DFT results

Task: estimate the r2SCAN result for a Zn atom (bonded to 5 O; 3.72 Å from the defect) at an O vacancy holding one H (charge -1; as H on metal; the missing O was bonded to 3 In and 1 Ga; nearest metals Ga at 1.5 Å, Zn at 1.9 Å, Ga at 2.2 Å, Zn at 3.2 Å and Ga at 3.3 Å) in InGaZnO$_{4}$ (amorphous) (remark: not checked against measurements; a learned potential made the glass; metals trap two of the electrons, and in HSE06 such forms are almost never as stable as charge +1; without the cell's charged background, about 0.2 eV higher per unit of positive charge; with the core hole its sign may differ).
Answer: initial-state Zn 1s core-level binding energy shift relative to the Zn average in the defect-free film 0.07 eV and initial-state Zn 1s core-level binding energy shift relative to the same atom in the defect-free structure -0.18 eV

Q: What does r2SCAN give for a Zn atom (bonded to 4 O; 3.54 Å from the defect) at interstitial H (charge +1; as a hydroxyl; nearest metals Zn at 2.3 Å, Zn at 2.5 Å, Zn at 2.5 Å, In at 2.6 Å and Ga at 2.7 Å) in amorphous oxide with a metal composition of In:Ga:Zn = 1:1:4 (remark: not checked against measurements; a learned potential made the glass; without the cell's charged background, about 0.2 eV higher per unit of positive charge; with the core hole its sign may differ)?
A: The initial-state Zn 1s core-level binding energy shift relative to the Zn average in the defect-free film is -0.33 eV and the initial-state Zn 1s core-level binding energy shift relative to the same atom in the defect-free structure is 0.03 eV.

Q: What does r2SCAN give for a Zn atom (bonded to 4 O; 3.83 Å from the defect) at an O vacancy holding two H (charge 0; as two H on metals; the missing O was bonded to 1 In, 1 Ga and 2 Zn; nearest metals Zn at 1.9 Å, Ga at 1.9 Å, Zn at 2.2 Å, In at 2.8 Å and Ga at 3.4 Å) in amorphous In-Ga-Zn oxide (In:Ga:Zn = 3:1:2) (remark: not checked against measurements; a learned potential made the glass; with the core hole its sign may differ)?
A: The initial-state Zn 1s core-level binding energy shift relative to the Zn average in the defect-free film is -0.04 eV and the initial-state Zn 1s core-level binding energy shift relative to the same atom in the defect-free structure is -0.15 eV.

Task: estimate the r2SCAN result for a Zn atom (bonded to 4 O; 3.38 Å from the defect) at an O vacancy holding one H (charge +1; as H on metal; the missing O was bonded to 1 In and 3 Zn; nearest metals Zn at 1.9 Å, In at 1.9 Å, Zn at 2.1 Å, Zn at 2.6 Å and Zn at 3.3 Å) in amorphous indium zinc oxide with an atomic In:Zn ratio of 1:1 (remark: not checked against measurements; a learned potential made the glass; without the cell's charged background, about 0.2 eV higher per unit of positive charge; with the core hole its sign may differ).
Answer: initial-state Zn 1s core-level binding energy shift relative to the Zn average in the defect-free film -0.13 eV and initial-state Zn 1s core-level binding energy shift relative to the same atom in the defect-free structure 0.38 eV